DFT results

## Cs2KYBr6 [Fm-3m, no. 225]
r2SCAN+rVV10 results
magnetic moment: 0.00 μ_B/atom

## ErMo2Al4C [I4/mmm, no. 139]
r2SCAN results
ΔHf: -0.18 eV/atom

## LaLu3O6 [P2_1/m, no. 11]
r2SCAN results
mass per unit volume: 9.07 g/cm³
atomization energy per atom: 7.15 eV/atom

## CaHPO4·2H2O [Cc, no. 9]
r2SCAN+rVV10 results
mass per unit volume: 2.40 g/cm³
decomposition energy ΔEd (compound minus competing phases): -2 meV per atom
atomization energy per atom: 4.57 eV/atom
experimental value: density = 2.31 g/cm³ (brushite)

## UOs3B2 [P6/mmm, no. 191]
r2SCAN results
ΔHf: -0.40 eV/atom

## LiTiVO4 [P4_122, no. 91]
r2SCAN results
ΔHf: -2.90 eV/atom

## CaPtF6 [R-3, no. 148]
PBE results
shear modulus G: 14 GPa
Young modulus: 30 GPa

## Co8H [P-3m1]
r2SCAN with spin-orbit coupling in second variation results
K (r2SCAN): 0.05 MJ/m³
E_MAE/magnetic atom (r2SCAN): 0.003 meV
orbital magnetic moment of the most magnetic atom (r2SCAN): 0.081 Bohr magnetons

## Cs2CdGeS4 [C2, no. 5]
PBE results
mass per unit volume: 3.44 g/cm³
atomization energy per atom: 3.16 eV/atom

## NaPd2InO6 [Cmcm, no. 63]
r2SCAN results
mass per unit volume: 5.22 g/cm³
atomization energy per atom: 3.91 eV/atom

## hexagonal Na3P [P6_3/mmc, no. 194]
r2SCAN+rVV10 results
ΔHf: -0.46 eV/atom
experimental value: formation enthalpy = -32 kcal/mol (Na3As type)

## LaFe2Pt3 [P6/mmm, no. 191]
r2SCAN results
ΔHf: -0.64 eV/atom

## MgPtAs [F-43m, no. 216]
r2SCAN results
ΔHf: -0.67 eV/atom

## KHf2N3 [I4/mmm]
r2SCAN results
ΔHf: -1.60 eV/atom

## ordered CsI0.75Cl0.25 [P4/mmm, no. 123]
r2SCAN+rVV10 results
ΔHf: -1.92 eV/atom

## PtTcCl6 [P-1, no. 2]
r2SCAN+rVV10 results
mass per unit volume: 4.45 g/cm³
atomization energy per atom: 3.39 eV/atom

## LiCuBr2 [R-3m, no. 166]
HSE06+D3 results
ΔHf: -0.95 eV/atom

## TlNiCl3 [P6_3/mmc, no. 194]
r2SCAN+rVV10 results
mean atomic volume: 23.0 Å³/atom

## NbVO2 [Cmmm, no. 65]
r2SCAN results
magnetic moment: 0.00 μ_B/atom

## Y2MnFeO6 [P21/c]
r2SCAN+U results
largest local moment: 3.94 Bohr magnetons
energetic preference for ferromagnetism over the lowest-lying alternative ordering: -73 meV per magnetic atom

## HgPt2I6 [P-1], no spin
r2SCAN+rVV10 results
ΔHf: -0.18 eV/atom

## Gd2AuAl6Si4 [R-3m, no. 166]
PBE results
magnetic moment: 1.08 μ_B/atom

## K2Ra2V3F12 [P-3m1, no. 164]
r2SCAN+rVV10 results
mass per unit volume: 5.44 g/cm³
decomposition energy ΔEd (compound minus competing phases): 28 meV per atom
atomization energy per atom: 5.02 eV/atom

## BaFeAlO4 [Pm, no. 6]
r2SCAN+U results
mass per unit volume: 4.33 g/cm³
decomposition energy ΔEd (compound minus competing phases): 17 meV per atom